Simulation summary

Compound & Functional & Remark & Result \\
\hline
largely disordered Mg–a-HfSiO$_4$ interface, with 7 O/nm² at the interface & r²SCAN & a learned potential made the glass & work function of the parted electrode 3.481 eV \\
P63/mmc Ti3AlC2(0001) on Pnma LaYO3(110) & r²SCAN+rVV10 & - & shortest distance across 2.07 Å; interface dipole 4.16 eV \\
Ca–a-HfSiO$_4$ interface & r²SCAN with HSE06 band edges & a learned potential made the glass; doubtful & hole barrier 5.15 eV \\
InBi in contact with 6H-SiC(0001) & r²SCAN with HSE06 band edges & this method failed its lab check & electron barrier 0.82 eV; hole barrier 2.09 eV \\